Simulation summary

Ge at the Σ3 symmetric tilt boundary with (112) boundary plane and [1-10] tilt axis in fcc Rh, substitutional at the most open Rh site, one solute per 0.71 nm²
functional: r²SCAN
remark: this method missed its lab check
segregation energy relative to a substitutional site in bulk Rh (negative = favorable segregation): -0.07 eV